First-principles data

tetragonal PbCu2GeS4 in I-4, ε_biax = +2.4% in the (001) plane by DFT (PBEsol) (remark: doubtful) => CBM effective mass 0.38 m_0